First-principles data

We ran DFT-r2SCAN on a chlorine–sulfur defect pair (Cl_O–S_O) in β-gallium(III) oxide (charge +1, on the O site with 3 Ga at 1.84 to 1.94 Å) (remark: such values missed their lab check, which had only other elements) and found that its initial-state Ga 2p binding-energy shift from the perfect crystal (one atom 1.8 Å from the defect's centre) is 0.99 eV, its initial-state Ga 2p binding-energy shift from the perfect crystal (one atom 2.6 Å from the defect's centre, the lower in value of 2 sorts there) is 0.37 eV, its initial-state Ga 2p binding-energy shift from the perfect crystal (one atom 2.6 Å from the defect's centre, the higher in value of 2 sorts there) is 0.69 eV, its initial-state Ga 2p binding-energy shift from the perfect crystal (one atom 2.8 Å from the defect's centre) is 1.12 eV, its initial-state Ga 2p binding-energy shift from the perfect crystal (one atom 3.6 Å from the defect's centre, the lower in value of 2 sorts there) is 0.51 eV and its initial-state Ga 2p binding-energy shift from the perfect crystal (one atom 3.6 Å from the defect's centre, the higher in value of 2 sorts there) is 0.79 eV.